DFT results

Q: What does rVV10 give for a 2D sheet of Br₆MgSc₂ [C2/m] (1L nanosheet)?
A: The heat of formation is -1.72 eV/atom.

Q: What does MACE-MPA-0 (machine-learned potential) give for BaMg₂S₃ [Immm]?
A: The heat of formation is -1.63 eV/atom.

Q: What does GGA-PBEsol give for Fr₂Sb₃ [Fmmm]?
A: The heat of formation is -0.30 eV/atom.

Task: estimate the OFR2 result for ordered Mg₀.₅Cd₀.₅Zr₃ [Cmmm].
Answer: heat of formation -0.03 eV/atom

Q: What does HSE06 hybrid DFT give for B19 MoRh [Pmma] (remark: doubtful: it includes the strain energy of another functional's geometry)?
A: The heat of formation is -0.22 eV/atom.

Task: estimate the GGA-PBEsol result for Ge₄Pt₂Rh [C2/m].
Answer: heat of formation -0.47 eV/atom

Task: estimate the r2SCAN meta-GGA result for ordered RbMg₀.₅Cd₀.₅F₃ [Fm3̄m].
Answer: heat of formation -3.14 eV/atom

Q: What does PET-OMat-S (machine-learned potential) give for a 2D sheet of Se₂Ti [P6₃/mmc] (1L nanosheet) (remark: doubtful: it includes the strain energy of another functional's geometry)?
A: The heat of formation is -1.11 eV/atom.

Q: What does SOGGA give for Al₂CoPd₆ [Fmmm] (remark: doubtful: it includes the strain energy of another functional's geometry)?
A: The heat of formation is -0.49 eV/atom.

Q: What does r2SCAN meta-GGA give for BiSc₄SeTe₂ [I4/mmm]?
A: The heat of formation is -1.28 eV/atom.

Q: What does DFT-LDA give for BaCaCu2Si2 [P-3m1] (remark: doubtful: it includes the strain energy of another functional's geometry)?
A: The heat of formation is -0.34 eV/atom.

Task: estimate the r2SCAN meta-GGA result for GaPb₇Sn [P312].
Answer: heat of formation 0.05 eV/atom

Task: estimate the WC result for ordered Cs₁.₅K₀.₅TeCl₄I₂ [P4̄m2].
Answer: heat of formation -1.22 eV/atom

Q: What does AM05 give for Al₄As₆BiGa₄Sb [Pm] (remark: doubtful: it includes the strain energy of another functional's geometry)?
A: The heat of formation is -0.24 eV/atom.

Q: What does r2SCAN meta-GGA give for CoFe₂Pt₃ [P4/mmm]?
A: The heat of formation is -0.28 eV/atom.

Q: What does GGA-PBEsol give for ordered Sr₀.₅Ca₀.₅GeN [P2₁/m]?
A: The heat of formation is -0.70 eV/atom.

Q: What does r2SCAN+D3(BJ) give for ordered Bi₂Te₂Se₀.₅S₀.₅ [P2/m]?
A: The heat of formation is -0.35 eV/atom.

Q: What does r2SCAN+rVV10 give for Co₅CuGa₄ [P4/mmm] (remark: doubtful: it includes the strain energy of another functional's geometry)?
A: The heat of formation is -0.08 eV/atom.

Q: What does SCAN give for TiV3N4 [Pm-3m]?
A: The heat of formation is -1.38 eV/atom.

Task: estimate the GGA-PBEsol result for MnNiSe₃ [R3̄] (remark: not the ground state).
Answer: heat of formation -0.34 eV/atom

Task: estimate the r2SCAN meta-GGA result for CaGeMg [Pnma].
Answer: heat of formation -0.66 eV/atom

Task: estimate the r2SCAN+D3(BJ)-ATM result for AgHfS₄Y [Imma] (remark: doubtful: it includes the strain energy of another functional's geometry).
Answer: heat of formation -1.76 eV/atom

Q: What does GGA-PBEsol give for CuIn₆NiPd₄ [I4/mmm]?
A: The heat of formation is -0.36 eV/atom.

Task: estimate the HSE06 hybrid DFT result for Mo₁₃Nb₂Ta [P4/mmm].
Answer: heat of formation -0.09 eV/atom

Q: What does MACE-MPA-0 (machine-learned potential) give for Mo₁₀Ta₂TiW₃ [Pmmm]?
A: The heat of formation is -0.11 eV/atom.

Q: What does SevenNet-l3i5 (machine-learned potential) give for ordered Hg₀.₆Zn₀.₄Te [C2]?
A: The heat of formation is -0.29 eV/atom.

Q: What does r2SCAN+SOC give for BaPdSr₃ [Pm3̄m]?
A: The heat of formation is -0.27 eV/atom.

Task: estimate the PET-MAD-S 1.6 (machine-learned potential) result for Na2HgF4 [C2/m].
Answer: heat of formation -2.36 eV/atom

Q: What does r2SCAN meta-GGA give for ordered Nb₂Mn₃Si₀.₅Ge₀.₅ [P3̄m1]?
A: The heat of formation is -0.25 eV/atom.

Q: What does r2SCAN meta-GGA give for RuSc₂Sn [P4/mmm]?
A: The heat of formation is -0.67 eV/atom.

Q: What does DFT-LDA give for ordered Hf₀.₂₅Ti₀.₇₅Se₂ [P3̄m1] (remark: doubtful: it includes the strain energy of another functional's geometry)?
A: The heat of formation is -1.17 eV/atom.

Task: estimate the WC result for MnAu2Ga [Fm-3m] (remark: doubtful: it includes the strain energy of another functional's geometry).
Answer: heat of formation -0.12 eV/atom